Simulation summary

Formula  Space group  Case  Method  Remark  Result
gas-phase dissociative ionization e⁻ + InH3(NMe3) → InH3⁺ (as loosely held pieces) + NMe3 + 2 e⁻  -  -  r2SCAN-D4//ωB97X-D3(BJ)  not checked against measurements  thermochemical threshold energy at 0 K 10.43 eV
reaction 1/2 [Ta(CH3O)5]2(g) + 5 Al(C2H5)3(g) → Ta(s) + 5 Al(C2H5)2(CH3O)(g) + 5/2 C2H4(g) + 5/2 C2H6(g)  -  -  ωB97M(2) with measured sublimation enthalpies  the same calculation in ωB97M-V missed its lab check  reaction enthalpy at 298 K 0.83 eV
TiSi  Pnma, no. 62  [010](001) slip, cut between planes with d = 1.28 Å, axes chosen so that a > c > b  r2SCAN meta-GGA  -  slip vector length 3.631 Å
amorphous Ga2O3  -  Ga atom (bonded to 5 O; to 4 O without the defect; 3.58 Å from the defect) at interstitial H (charge -1; as H on metal; nearest metals Ga at 1.5 Å, Ga at 2.9 Å, Ga at 2.9 Å, Ga at 3.0 Å and Ga at 3.0 Å)  r2SCAN meta-GGA  such values missed their lab check; a learned potential made the glass; usually not the lowest form at this charge; includes a lasting rearrangement of the glass; the sign means little, as η is near 1  quadrupole coupling C_Q of ⁷¹Ga 17.6 MHz; field-gradient asymmetry η 0.97
Ru(0001), with a quarter layer of O in hcp hollows (2×2)  -  S atom (bonded to 2 C, and to Ru of the surface) of intact adsorbed thiophene, coverage 0.99 per nm²  r2SCAN on r2SCAN+rVV10 geometries  partly dissociated, with a bond stretched by over 18%; a bond of the surface opens  Bader charge of S (ground state) -0.06 e; Bader charge of S (with the core hole, counting its charge) -0.15 e; adsorbate's gain of Bader electrons with the core hole (which overstates the charge transfer) 0.81
amorphous Ga-Zn oxide (Ga:Zn = 1:5)  -  Zn atom (bonded to 4 O; 3.47 Å from the defect) (the lower in coupling of 2 such) at an O vacancy (charge +2; the missing O was bonded to 4 Zn; nearest metals Zn at 2.1 Å, Zn at 2.3 Å, Zn at 2.3 Å, Zn at 2.4 Å and Zn at 2.9 Å)  HSE06 on r2SCAN geometries  such values missed their lab check; a learned potential made the glass  quadrupole coupling C_Q of ⁶⁷Zn -18.5 MHz
the reaction CCCCO* → CCC* + CO* on Mo(110)  -  -  harmonic transition-state theory on RPBE//rev-vdW-DF2  -  log10 of the forward rate constant in s⁻¹ (200 °C) 8.3; log10 of the forward rate constant in s⁻¹ (300 °C) 9.2; log10 of the forward rate constant in s⁻¹ (400 °C) 9.9; log10 of the backward rate constant in s⁻¹ (300 °C, per site at unit coverages) 3.9
amorphous Si3N4 surface with 4.3 NH2 nm⁻² and 4.3 NH nm⁻²  -  tetrakis(dimethylamido)hafnium adsorbed on a full inhibitor layer of benzotriazole (bound by benzotriazole + NH2* → C6H4N3* + NH3; 3.4 per nm²), less one molecule per cell,, surface cell area 1.16 nm²  transition-state theory on ωB97M-V//r2SCAN+rVV10  not checked against measurements; one patch of a glass that a learned potential made; the slab has a lower form; with estimated vibrations  Arrhenius activation energy of molecular desorption (250 °C) 1.14 eV; log10 of the rate constant of molecular desorption in s⁻¹ (150 °C) 5.5; log10 of the rate constant of molecular desorption in s⁻¹ (250 °C) 8.1; log10 of the rate constant of molecular desorption in s⁻¹ (350 °C) 9.9